formula	symmetry	theory	remark	enthalpy of formation [eV atom⁻¹]
ordered Sc0.5In0.5N	#166	DFT (PBE)	-	-0.77
ScGe2SbTe5	#156	DFT-LDA	doubtful: it includes the strain energy of another functional's geometry	-0.39